CaAlSi2 (P-3m1) by r²SCANh → calculated density 2.43 g/cm^3, energy relative to competing phases 29 meV per atom
Tl2Ge2O7 (Fd-3m), (311) surface by DFT (r2SCAN) (remark: may be polar) → surface energy σ 1.30 J m⁻²
Ga3 In2 Na5 O10 (P1̄) by r²SCAN+rVV10 → calculated density 5.41 g/cm^3, energy relative to competing phases 25 meV per atom, energy of cohesion 4.43 eV per atom
AlP (P6cc) by DFT (r2SCAN) → total magnetic moment per atom 0.00 μB/atom
LiAl5Sb5I (Pmn21) by r²SCAN+rVV10 → formation enthalpy -0.38 eV per atom
ZnSn2O5 (Cmcm) by hybrid DFT (HSE06) → average volume per atom 13.0 Å³ per atom
Sr12IrTa7O32 (P1) by hybrid DFT (HSE06) → formation enthalpy -2.89 eV per atom
Cu1 Hg1 P1 S2 Si1(110) (C222₁) by DFT (r2SCAN) → surface energy σ 0.38 J m⁻²
Co2 Mn1 N3 (Cc) by DFT (r2SCAN) → K0 158 GPa
Ni4GeSi7 (P-43m) by DFT (r2SCAN) → K0 156 GPa
antiperovskite Fe₃InN by DFT (r2SCAN) → average volume per atom 11.7 Å³ per atom
Al2 Be1 N4 Si1 (Pna2₁), cobalt interstitial defect by the study of a defect (r²SCAN, against HSE06's band edges) → defect formation energy (DFE) with EF at the center of the band gap, under defect-favoring growth conditions 5.44 eV, E_f(Co_i) at EF = E_VBM + Eg/2 with μ_Co at its elemental value 5.44 eV
Ni2Pt5O12 (P2/m) by r²SCAN+U → K0 89 GPa
Ru2GeSi (Fm-3m) by DFT (r2SCAN) → average volume per atom 13.0 Å³ per atom
Ag7 Ga7 Hg1 Mn1 O8 S8 (P1) by r²SCANh → formation enthalpy -1.04 eV per atom
Hf1 Ni2 Zr2(120) (Pnnm), without spin polarization by DFT (r2SCAN) → surface energy σ 1.90 J m⁻²
Br1 Nb1 Se3 (C2/m) by r²SCAN+rVV10 → average volume per atom 26.8 Å³ per atom
Cd9 Se2 Te7 (P4̄m2), silver interstitial defect by r²SCAN+rVV10 (remark: may include the filling of a band) → Eb of one added Ag atom -0.41 eV
MgZn4TeO8 (P43212) by hybrid DFT (HSE06) → total magnetic moment per atom 0.00 μB/atom
As1 Cs3 Ge3 (R3m) by hybrid DFT (HSE06) → calculated band-gap energy 1.81 eV
Mg4 S5 V1 (I4/m) by r²SCAN+rVV10 → average volume per atom 17.2 Å³ per atom
orthorhombic TiNiSi (Pnma) by DFT (r2SCAN) → calculated density 5.75 g/cm^3, energy relative to competing phases -81 meV per atom, energy of cohesion 5.54 eV per atom, electronic DOS g(EF) 0.12 per eV per atom
ordered Ga₀.₅Al₀.₅Sb (P4̄m2) by an optimally tuned hybrid with spin-orbit coupling → calculated band-gap energy 1.23 eV
Cu1 Li2 Nb1 S4 (P4̄2m) by DFT (r2SCAN) → calculated density 2.46 g/cm^3, energy relative to competing phases 32 meV per atom, energy of cohesion 4.26 eV per atom
La1 Ni2 Zn3(120) (Amm2), without spin polarization by DFT (r2SCAN) → surface energy σ 1.09 J m⁻²
tellurium dioxide(111) (P4₁2₁2) by r²SCAN+rVV10 → surface energy σ 0.48 J m⁻²
ordered Sn₀.₂₅Ge₀.₅Si₀.₂₅ (R3m) by DFT (r2SCAN) → average volume per atom 24.9 Å³ per atom
In1 Pd1 Te4 (C2/c) by r²SCAN+rVV10 → calculated density 7.43 g/cm^3, energy of cohesion 3.15 eV per atom, electronic DOS g(EF) 0.408 per eV per atom
calcite-type indium orthoborate by DFT (r2SCAN) → formation enthalpy -2.29 eV per atom
Ti2Ni4Pd5Zn (P4/mmm) by DFT (r2SCAN) → K0 194 GPa
Hf2Ta4C5 (C2/c) by DFT (r2SCAN) → average volume per atom 12.5 Å³ per atom
Hg4Cd30Te (P3) by r²SCAN+rVV10 → total magnetic moment per atom 0.00 μB/atom